At the DFT-PBEsol level, CuTlSe2 [I-42d] shows a lattice constant a of 5.846 Å, a unit cell dimension c of 11.79 Å, a crystal density of 7.024 g cm⁻³, an average nearest-neighbor distance of 2.467 Å, a minimum first-shell distance around Tl of 2.711 Å and a longest Tl bond length in the first coordination shell of 2.711 Å. In experiments on CuTlSe2 (I-42d), a = 5.83 Å (chalcopyrite, 300 K) and the density is 7.08 g/cm³ (chalcopyrite). According to DFT (LDA), alpha-Ge3N4 (+3% (0001) biaxial strain) has a lattice constant a of 8.447 Å, a unit cell dimension c of 5.817 Å, a crystal density of 5.061 g cm⁻³, an average nearest-neighbor distance of 1.848 Å, a minimum first-shell distance around Ge of 1.840 Å and a longest Ge bond length in the first coordination shell of 1.874 Å. Experiment gives unstrained Ge3N4 (α, P31c) a = 8.202, c = 5.941 Å and a density of 5.25 g/cm³. At the PBE+D3(BJ) level, SnTaHfS6 [P3m1, no. 156] (at p = 4 GPa) shows a lattice constant a of 3.478 Å, a unit cell dimension c of 16.48 Å, a crystal density of 6.449 g cm⁻³ and an average nearest-neighbor distance of 2.503 Å. According to DFT-PBE, Ruddlesden-Popper HfSr2O4 [I4/mmm, no. 139] has a lattice constant a of 4.115 Å, a unit cell dimension c of 12.83 Å, a crystal density of 6.388 g cm⁻³ and an average nearest-neighbor distance of 2.173 Å.